First-principles data

Au replacing Si in 4H-silicon carbide (Si_h site, net magnetic moment 1 μB when the charge is -2 and 0 μB when it is -3) was studied in r²SCAN + one-dimensional multiphonon theory with HSE06 coupling (remark: such values missed their lab check badly, and real capture can be far faster), where its electron capture cross section by direct multiphonon emission at 300 K for the defect in charge state -2 equals 5.2e-19 cm². Mg on Hf's site in monoclinic HfO2 [P21/c] (net spin 1 μB at charge -1 and 0 μB at charge -2) was studied in HISS + one-dimensional multiphonon theory with HSE06 coupling (remark: one charge is never the lowest (negative U); the carrier changes its orbital on the way; the host also self-traps holes; from an extrapolated curve; near or past the s-wave limit, so it only shows fast capture; such values missed their lab check badly, and real capture can be far faster), where its direct nonradiative multiphonon hole capture cross section at T = 300 K, initial charge state -2 equals 3.5e-12 cm². Within HSE06 + one-dimensional multiphonon theory, a Ga-on-N antisite in gallium nitride (μ_tot(q = +4) = 0 μB, μ_tot(q = +3) = 1 μB) (remark: one charge is never the lowest (negative U); from an extrapolated curve; other routes probably dominate; such values missed their lab check badly, and real capture can be far faster) is found to have an electron capture cross section by direct multiphonon emission at 300 K for the defect in charge state +4 of 5.8e-21 cm², an electron capture cross section by direct multiphonon emission at 150 K for the defect in charge state +4 of 6.7e-22 cm², an electron capture cross section by direct multiphonon emission at 450 K for the defect in charge state +4 of 5.3e-20 cm², an electron trapping coefficient at 300 K via direct multiphonon emission, trap charge state +4 prior to capture of 1.5e-13 cm³/s and an activation energy of the electron capture cross-section near 300 K, charge state +4 of 0.12 eV. Re replacing Zr in m-zirconia (μ_tot(q = -2) = 1 μB, μ_tot(q = -3) = 0 μB) was studied in HISS + one-dimensional multiphonon theory with HSE06 coupling (remark: one charge is never the lowest (negative U); the spin is unsure; one vibration describes it poorly; such values missed their lab check badly, and real capture can be far faster), where its electron capture cross section by direct multiphonon emission at 300 K for the defect in charge state -2 equals 1e-22 cm². Within HISS + one-dimensional multiphonon theory with HSE06 coupling, Ga replacing P in indium phosphide (μ_tot(q = +2) = 2 μB, μ_tot(q = +1) = 3 μB) (remark: one charge is never the lowest (negative U); the same atoms are lower as another defect; the spin is unsure; such values missed their lab check badly, and real capture can be far faster) is found to have a direct nonradiative multiphonon hole capture cross section at T = 300 K, initial charge state +1 of 8e-16 cm². Within DD-r²SCAN + one-dimensional multiphonon theory with HSE06 coupling, interstitial H neighboring interstitial F in IGZO [P2/m, No. 10] (cation-ordered structure, total magnetic moment 1 μB for q = +1 and 0 μB for q = 0) (remark: the same atoms are lower as another defect; other routes probably dominate; such values missed their lab check badly, and real capture can be far faster) is found to have an electron capture cross section by direct multiphonon emission at 300 K for the defect in charge state +1 of 1.4e-19 cm² and a direct nonradiative multiphonon hole capture cross section at T = 300 K, initial charge state 0 of 2.3e-16 cm². Within HISS + one-dimensional multiphonon theory with HSE06 coupling, substitutional Rh in silicon (μ_tot(q = 0) = 1 μB, μ_tot(q = -1) = 0 μB) (remark: from an extrapolated curve; such values missed their lab check badly, and real capture can be far faster) is found to have an electron capture cross section by direct multiphonon emission at 300 K for the defect in charge state 0 of 1.2e-15 cm². Cr on Si's site in β-Si3N4 [P63/m] (net spin 1 μB at charge +1 and 2 μB at charge 0) was studied in r²SCAN + one-dimensional multiphonon theory with HSE06 coupling (remark: from an extrapolated curve; such values missed their lab check badly, and real capture can be far faster), where its direct nonradiative multiphonon hole capture cross section at T = 300 K, initial charge state 0 equals 2.3e-17 cm². N replacing O in alpha-quartz silica [P3221, No. 154] (μ_tot(q = 0) = 1 μB, μ_tot(q = -1) = 0 μB) was studied in HSE06 + one-dimensional multiphonon theory (remark: from an extrapolated curve; other routes probably dominate; such values missed their lab check badly, and real capture can be far faster), where its direct nonradiative multiphonon hole capture cross section at T = 300 K, initial charge state -1 equals 3.9e-22 cm², its direct nonradiative multiphonon hole capture cross section at T = 150 K, initial charge state -1 equals 2.7e-22 cm², its direct nonradiative multiphonon hole capture cross section at T = 450 K, initial charge state -1 equals 1.3e-21 cm², its direct multiphonon hole capture coefficient at 300 K for the defect in charge state -1 equals 2.2e-15 cm³/s and its E_a(σ_p) near 300 K, q = -1 before capture equals 0.05 eV. Within DD-r²SCAN + one-dimensional multiphonon theory with HSE06 coupling, Ni replacing Si in zinc-blende Si0.5Ge0.5 [F-43m, No. 216] (chemically ordered alloy, total spin moment of 1 μ_B in the -1 charge state and 2 μ_B in the -2 charge state) (remark: the spin is unsure; the carrier changes its orbital on the way; other routes probably dominate; such values missed their lab check badly, and real capture can be far faster) is found to have an electron capture cross section by direct multiphonon emission at 300 K for the defect in charge state -1 of 5.2e-20 cm². Within r²SCAN + one-dimensional multiphonon theory with HSE06 coupling, interstitial C in aluminum nitride (M_tot = 2 μ_B at q = 0, M_tot = 1 μ_B at q = -1, metastable state at q = 0) (remark: the spin is unsure; other routes probably dominate; such values missed their lab check badly, and real capture can be far faster) is found to have a direct nonradiative multiphonon hole capture cross section at T = 300 K, initial charge state -1 of 3.2e-22 cm².